Simulation summary

## tetragonal Ba4Sc2TaSnO12 (#139)
WC results
remark: doubtful: it includes the strain energy of another functional's geometry
ΔE_mix vs. P4/mmm Ba2ScSnO6 and P4/mmm Ba2ScTaO6: -19.62 meV atom⁻¹

## monoclinic ZrSnPtS6 (#8)
r2SCAN results
calculated width of the largest electronic gap close to EF: 1.389 eV
calculated energy of the lowest unoccupied state relative to the highest occupied state: 1.389 eV

## monoclinic SrPbCu4O6 (#12)
PBEsol results
remark: doubtful: it relaxed to a cell whose proportions differ from the given one's by over 8%
maximum phonon frequency at Γ (simulation cell): 597.7 1/cm
ΔE_mix vs. Cmmm SrCu2O3 and Cmmm PbCu2O3: -4.635 meV atom⁻¹

## Hg2Zn4STe5 (P1), Al substituting for Zn (site 4 of 4), 1 in 12
r2SCAN results
a-axis lattice constant: 4.378 Å
b lattice parameter: 8.698 Å
cell length c: 9.801 Å
⟨dNN⟩ at the dopant site: 2.259 Å
change in cell volume per atom: 1.214 %

## monoclinic OsTeSe (#10)
r2SCAN results
mean atomic volume: 21.1 Å3/atom

## Fe5WSi4, (110) film, about 8 Å thick (on the ordered crystal's own axes)
PBEsol results
a-axis lattice constant: 3.843 Å
b lattice parameter: 14.46 Å
⟨dNN⟩: 2.352 Å
thickness between the outermost atoms: 6.040 Å

## SrMn2F6 (P-31m), (10-11) surface, 7.0 Å film
PBEsol results
remark: doubtful: the result may have an error that comes from the set-up or the analysis
max. atomic spin moment ms: 4.278 μB

## trigonal FeCo8Ni3 (#162), neutral Ni-on-Co antisite defect (next to 8 Co, 1 Fe and 3 Ni), 36-atom supercell, referenced to the pure elements
PBEsol results
energy of formation: -0.03 eV

## monoclinic Ba2V3O9 (#4)
SCAN results
max. atomic spin moment ms: 0.977 μB

## (10-11) rhombohedral Nb6Cu7 surface (#166), 12.6 Å thick
r²SCAN+SOC results
remark: doubtful: it includes the strain energy of another functional's geometry
surface energy σ: 2.30 J/m²

## hexagonal Hf3Ta2Ge3 (#193), As on the Ge site, 1-in-12 replacement
r2SCAN results
a-axis lattice constant: 7.853 Å
cell length c: 5.393 Å
average distance from the dopant site to its 11 nearest neighbors: 2.863 Å
change in cell volume per atom: -0.078 %

## cubic Ba2YAuO6 (#225), neutral Y-on-Au antisite defect, 40-atom supercell
LDA results
remark: doubtful
calculated width of the largest electronic gap close to EF: 1.546 eV